Simulation summary

4H-SiC (P63mc), Cl on C's site next to interstitial F, on the quasi-cubic site of C, net spin 0 μB at charge +2 and 1 μB at charge +1 by DD-r2SCAN (remark: other motions may carry the capture; the carrier moves to other atoms on the way, and a lower barrier may exist; such barriers missed their lab check, and real ones can be far lower) → Marcus-theory energy barrier to electron capture, initial charge +2 0.12 eV